alpha-Al2O3 (R-3c), As on O's site, net spin 0 μB at charge +3 and 1 μB at charge +2, in a metastable form at charge +3 by DD-r²SCAN (remark: it has rearranged away from the named sites; one charge is never the lowest (negative U)) => mass-weighted atomic displacement between the relaxed +3 and +2 charge states 3.82 amu^½ Å, largest atom displacement on changing charge state, +3/+2 0.36 Å